Calculated properties

Task: estimate the HSE06 result for the As_Si–S_O center in low quartz (silica) (charge 0, spin 1/2, about C1 symmetry, nucleus: O with 1 Si at 1.63 Å and 1 As at 1.75 Å, 3.2 Å from the atom with the most spin).
Answer: isotropic hyperfine parameter a for ¹⁷O -24.6 MHz, anisotropic ¹⁷O hyperfine coupling constant b (A∥ = a + 2b) -5.05 MHz, nuclear quadrupole coupling constant of ¹⁷O -7.53 MHz, EFG asymmetry (Vxx − Vyy)/Vzz 0.28, spin density integrated over the atom's Voronoi cell 0.025 electrons and l = 0 projected spin population in the atom's PAW sphere 0.003 electrons

Task: estimate the HISS result for Ag_In in indium phosphide (overall spin moment 1 μB when the defect charge is -1, 0 μB when it is -2).
Answer: offset ΔQ of the potential energy curve minima for charge states -1 and -2 2.44 amu^½ Å and peak atomic displacement for the -1/-2 charge-state pair 0.09 Å

Q: What does r2SCAN+rVV10 give for the etch step *HfF4 + *O + HF(g) + HF(g) → *HfF4-F + *O-H + HF(g) (HF splitting its H-F bond over HfF4 and O, with a second HF as the proton's relay) on fluorinated (1̄11) facet of m-HfO₂ carrying 18.3 F per square nanometre (one Hf at the site coordinated before the step to O at 1.96, 1.98 and 2.22 Å and F at 2.01, 2.05, 2.14 and 2.34 Å, 1.31 nm² simulation cell) (remark: not checked against measurements; a better way to the gas may need less; the surface is metastable, as it has a lower form)?
A: The largest cumulative energy rise from any state to a later one on the reaction and desorption pathway is 1.80 eV.

Task: estimate the TASK on r2SCAN geometries result for BP (space group F-43m) doped with Te to 2.7×10²¹ cm⁻³ (6.25% substitution of P) (periodically doped with neutral impurities, r2SCAN cell parameters from before doping, excluding SOC) (remark: not checked against measurements).
Answer: height of the Fermi level above the conduction band bottom for rigid-band doping of the pure crystal to the same free-electron density 0.496 eV and rigid-band density of states at the Fermi level of the undoped host at the same electron concentration 8.7e+21 per eV per cm³

Task: estimate the HISS result for O_Sb in gallium antimonide (μ_tot(q = 0) = 1 μB, μ_tot(q = -1) = 0 μB, q = -1 in a metastable atomic configuration) (remark: one charge is never the lowest (negative U)).
Answer: offset ΔQ of the potential energy curve minima for charge states 0 and -1 4.82 amu^½ Å and peak atomic displacement for the 0/-1 charge-state pair 0.49 Å

Task: estimate the LAK on r2SCAN geometries result for an In atom (bonded to 5 O; 3.95 Å from the defect) at an O vacancy (charge 0; the missing O was bonded to 2 In and 1 Ga; nearest metals In at 1.7 Å, Ga at 1.8 Å, In at 2.6 Å, Zn at 3.7 Å and Ga at 3.8 Å) in In-Ga-Zn oxide (amorphous, 10:1:1 metal atomic ratio) (remark: such values missed their lab check, which had only other elements; a learned potential made the glass).
Answer: nuclear quadrupole interaction constant C_Q(¹¹⁵In) -187 MHz

Q: What does PBEsol on HSE06 geometries give for the Fe_Ga–Mg_Ga center in gallium nitride (charge 0, spin 2, about Cs symmetry, nucleus: Ga with 4 N at 1.91 to 1.98 Å, 3.21 Å from the atom with the most spin, mean of 2 alike) (remark: the sign means little, as η is near 1)?
A: The nuclear quadrupole coupling constant (NQCC) of gallium-69 is 12.5 MHz.

Task: estimate the r2SCAN-D4//ωB97X-D3(BJ) result for the reactant complex of the gas-phase oxidative addition Ir(C2H4)(acac) + SiH2Cl2 → IrH(SiHCl2)(C2H4)(acac) (singlet; acac: acetylacetonate) (remark: not checked against measurements).
Answer: enthalpy change from the free reactants at 298 K -200.7 kJ mol⁻¹

Task: estimate the r2SCAN result for Ta_Ir in tetragonal iridium oxide [P4₂/mnm].
Answer: Bader charge on Ta 3.02 e, local magnetic moment on Ta 0 μ_B, V_rel 3.9 Å3 and minimum Ta-O distance 1.97 Å

Q: What does r2SCAN+rVV10 give for the reaction SiH3CH3(g) + H* → SiH2CH3* + H2(g) (exchange with a surface group; the two bonds swap partners) at a surface Sn atom next to Ge on H-covered Ge(001)-2×1 (2.56 nm² cell) (remark: not checked against measurements; a lower path may exist)?
A: The transition-state energy relative to the adsorbed state is 2.08 eV, the ETS − E(separated reactants) is 1.83 eV, the reverse barrier from the adsorbed products is 2.24 eV and the max(Ej − Ei) over all states i and later states j of the reaction path, including the desorbed state is 2.08 eV.

Q: What does binary-encounter-Bethe (BEB) theory on G0W0 levels//ωB97X-D3(BJ) give for gaseous Ru(allyl)Br(CO)3 (name: (allyl)bromotricarbonylruthenium) (remark: not checked against measurements)?
A: The total electron ionization cross section at 10 eV is 0.439 Å², the total electron ionization cross section at 12 eV is 2.14 Å², the total electron ionization cross section at 15 eV is 4.98 Å², the total electron ionization cross section at 20 eV is 10.3 Å², the total electron ionization cross section at 30 eV is 18.6 Å² and the total electron ionization cross section at 50 eV is 25.4 Å².

Q: What does PBEsol on rescaled r2SCAN geometries give for a free-standing 0.79 nm diameter [010] nanowire of orthorhombic Ru₂Si [Pnma] (wire stoichiometry Ru₁₀Si₅, 15 atoms in the 1D unit cell) (remark: this method missed its lab check on elements' work functions)?
A: The WF is 4.54 eV.

Task: estimate the harmonic transition-state theory on RPBE//rev-vdW-DF2 result for the surface reaction MoBr₄* + Si* ⟶ MoBr₃* + SiBr* over Si-terminated tetragonal MoSi₂(112) with 16.9 nm⁻² of preadsorbed Si (simulation cell of 1.24 nm² in the surface plane) (remark: the surface itself rearranges; the layer rearranges into a lower form than its reference; an adsorbed state may be short-lived; the layer has a lower arrangement that the search missed; may be too fast, as any rise to the separated fragments isn't counted).
Answer: log10 of the forward reaction rate per site in s⁻¹ at unit coverages and 200 °C 11.9, log10 of the forward reaction rate per site in s⁻¹ at unit coverages and 300 °C 12.0 and log10 of the forward reaction rate per site in s⁻¹ at unit coverages and 400 °C 12.1

Task: estimate the binary-encounter-Bethe (BEB) theory on Hartree-Fock orbitals with an ωB97M-V threshold result for gaseous Pd(OH)(hfac) (name: (hexafluoroacetylacetonato)(hydroxo)palladium) (remark: not checked against measurements).
Answer: maximum total electron ionization cross section σ_max 20.9 Å² and incident electron energy at maximum ionization cross section 110 eV

Q: What does rev-vdW-DF2 give for Co(tmeda)Cl2 adsorbed on Co/Si-terminated CoSi(100) precovered with 5.1 CH3 per nm² (1.56 nm² cell, tmeda: tetramethylethylenediamine) (remark: this method missed its lab check on clean surfaces)?
A: The chemisorption or physisorption energy (negative if bound) is -1.94 eV and the coverage-induced change in adsorption energy from the clean surface (positive if weaker) is 1.78 eV.

Q: What does HSE06 give for Si on Al's site next to a vacancy of Al in wurtzite AlN [P63mc] (net spin 3 μB at charge +1 and 2 μB at charge 0) (remark: the spin is unsure; such barriers missed their lab check, and real ones can be far lower)?
A: The classical barrier to hole trapping by the defect in charge state 0, from configuration-coordinate curves is 0.23 eV and the non-radiative hole-capture barrier by Marcus theory, starting from charge state 0 is 0.25 eV.